Computed values

crystal; theory; surface energy [J/m²]
spinel Ni2GeO4(100) surface; r2SCAN+U+rVV10; 1.95